Simulation summary

Compound, Symmetry, Case, Theory, Remark, Result
Pb5Sn2Se2Te5, Cm, "Al substituting for Sn (next to 3 Se and 3 Te), 1 in 6", GGA-PBEsol, -, substitution energy E_sub 0.41 eV
ScRhCu2(100), "I4/mmm, #139", 3.7 Å thick film, HSE06, -, D(E) averaged from about 0.2 eV below to about 0.2 eV above E_F 0.256 states/eV per atom
Na2RuF6, "P-31m, #162", "neutral Ru antisite on the Na site, 27-site supercell", HSE03, -, total spin magnetic moment of the cell 5 Bohr magnetons; highest spin magnetic moment among all atomic sites 1.036 Bohr magnetons
Sr2V2O7 (strontium pyrovanadate), "C2/m, #12", -, GGA-PBEsol, without LO-TO splitting, highest phonon wavenumber at q = 0 (without LO–TO splitting) 909 cm⁻¹
NdCoGe2(001), "Cmcm, #63", 4.1 Å thick film, PBEsol+SOC, -, total magnetic moment per atom 0.83 Bohr magnetons per atom
B2 IrAl, -, "Mg on the Al site, 1 of 16 replaced", OFR2, -, D(E) averaged from about 0.4 eV below to about 0.4 eV above E_F 0.226 states/eV per atom
Ti2Pt2InBi, "Fdd2, #43", "Ir on the Pt site, 1 of 8 replaced", LDA, -, theoretical largest E_g near the Fermi energy 0.631 eV; theoretical HOMO-LUMO gap 0.000 eV
Au2CuSn3, "Cmcm, #63", -, GGA-PBEsol, -, bulk modulus K 90 GPa
Cd2ZnS2Se, "Cmc21, #36", -, MACE-MPA-0 (machine-learned potential), -, heat of formation -0.69 eV per atom
AgBC4N4 (silver tetracyanoborate), "P-43m, #215", "Cl on the C site, dopant: Cl, 3.57%", r2SCAN+D4, -, total spin magnetic moment of the cell 1 Bohr magnetons; highest spin magnetic moment among all atomic sites 0.604 Bohr magnetons
ReOF2, C2/m, "sheet, 1 layer", r2SCAN+rVV10, doubtful, electron work function 7.16 eV
RuIr2Si2(10-11), "P-3m1, #164", 11.4 Å thick film, WC, -, electron work function 4.83 eV
NbSe5, "Cmcm, #63", "two-dimensional structure, 2-layer stack", HSE06+D3(BJ), -, D(E) averaged from about 0.2 eV below to about 0.2 eV above E_F 0.224 states/eV per atom
Sc2VC2(010), "C2/c, #15", 4.8 Å thick film, HSE06, -, theoretical bandgap energy 0.00 eV
Zr5AlSn3, "P63/mcm, #193", "B on the Al site, 1 of 4 replaced", r²SCAN, -, D(E) averaged from about 0.4 eV below to about 0.4 eV above E_F 0.622 states/eV per atom
CsCl-type PdIn, -, "Mn on the Pd site, 1 of 16 replaced", MS-B86bl, doubtful: it includes the strain energy of another functional's geometry, substitution energy E_sub 1.39 eV
Y2Ir3Zn, R-3m, -, r²SCAN, -, lattice constant a 5.497 Å; unit-cell parameter c 12.19 Å
Cu2HgIn2S5(010), "Cm, #8", 3.9 Å thick film, GGA-PBEsol, -, theoretical bandgap energy 0.83 eV
Ti3RuZn2, -, "(101) film, about 9 Å thick ({310} on the underlying cubic axes), with Hf for the outermost Ti", HSE12s, -, total magnetic moment per atom 0.17 Bohr magnetons per atom
CaCrMoO6, Cm, -, GGA-PBEsol, -, heat of formation -2.22 eV per atom
HfAgGe2, "P4/nmm, #129", -, r2SCAN+SOC, -, D(E) averaged from about 0.2 eV below to about 0.2 eV above E_F 0.386 states/eV per atom
MoPt3, "P4/mmm, #123", "neutral Pt vacancy (next to 12 Pt), 36-site supercell", r²SCAN, -, D(E) averaged from about 0.4 eV below to about 0.4 eV above E_F 0.829 states/eV per atom
YSc2PtGa3Ge2(010), "Amm2, #38", 5.9 Å thick film, HSE06, -, theoretical bandgap energy 0.00 eV
Sc2ZrNi4Si4, "Immm, #71", "Ge on the Si site (9-fold site), dopant: Ge, 25%", mBEEF, -, D(E) averaged from about 0.4 eV below to about 0.4 eV above E_F 0.483 states/eV per atom